DFT results

diamond cubic silicon in Fd-3m, Mg at a substitutional site (Mg_Si), charge +1, spin 3/2, about Td symmetry, nucleus: Si with 3 Si at 2.33 Å and 1 Mg at 2.59 Å, 2.59 Å from the atom with the most spin, mean of 4 alike; PBEsol on HSE06 geometries (remark: a mean over unlike nuclei or directions; the isotropic part lacks core polarization); isotropic part of the ²⁹Si hyperfine tensor -15.2 MHz; b(²⁹Si) (A∥ = a + 2b) -9.05 MHz
alpha-quartz SiO2 in P3221, Al on Si's site next to Ge on Si's site, charge 0, spin 1/2, about C1 symmetry, nucleus: Si with 4 O at 1.59 to 1.62 Å, 3.5 Å from the atom with the most spin; PBEsol on HSE06 geometries (remark: HSE06, which gave the structure, may spread the hole too far; the isotropic part lacks core polarization); isotropic part of the ²⁹Si hyperfine tensor 4.36 MHz; b(²⁹Si) (A∥ = a + 2b) -0.29 MHz
4H-SiC in P63mc, O on C's site next to interstitial O, 4H polytype, charge +1, spin 1/2, on the hexagonal site of C, about Cs symmetry, nucleus: Si with 3 C at 1.87 to 1.89 Å, with the most spin; r²SCAN on HSE06 geometries (remark: this charge is never the stable one; the isotropic part lacks core polarization); isotropic part of the ²⁹Si hyperfine tensor -524 MHz; b(²⁹Si) (A∥ = a + 2b) -60.9 MHz
beta-Si3N4 in P63/m, Mn on Si's site, charge -1, spin 2, about Cs symmetry, nucleus: Si with 4 N at 1.69 to 1.74 Å, 3.04 Å from the atom with the most spin; r²SCAN on HSE06 geometries (remark: the isotropic part lacks core polarization); isotropic part of the ²⁹Si hyperfine tensor -6.37 MHz; b(²⁹Si) (A∥ = a + 2b) -0.65 MHz